Computed values

CuHg2InSe4 (Cm), (010) surface, 4.2 Å film; r2SCAN meta-GGA; mean distance to the nearest neighbour: 2.449 Å; distance between the film's outermost nuclei: 2.832 Å; shortest distance between two atoms: 2.327 Å
orthorhombic intermetallic Ti7Rh (100) surface (Immm), 7.7 Å thick film; vdW-DF2; density of states within about 0.2 eV of the Fermi level: 1.531 states/eV per atom